Computed values

| Crystal | System | Functional | Remark | Energy of the -1/-3 transition level relative to the valence-band edge of In0.5Ga0.5As [eV] |
|---|---|---|---|---|
| As vacancy near the interface of Al2O3 on cation-terminated In0.5Ga0.5As(001) | 7.9 Å in from the Al2O3-covered, cation-terminated bottom (001) surface of In0.5Ga0.5As, interface 2, site coordinated to 2 Ga and 2 In | HISS | one site in one model; one charge is only metastable; the defect moves or rebonds away from this site; not converged with the cell's size; the same calculation in HSE06 missed its lab check | 1.26 |